Sr4Cu4Si7Ge (Cm); HSE12s (remark: doubtful: it includes the strain energy of another functional's geometry); mixing enthalpy with respect to Cmcm SrCuSi2 and Cmcm SrCuGe2: 2.596 meV atom⁻¹
Sr2Cu2SiGe3 (Pm); GAM (remark: doubtful: it includes the strain energy of another functional's geometry); mixing enthalpy with respect to Cmcm SrCuSi2 and Cmcm SrCuGe2: 5.062 meV atom⁻¹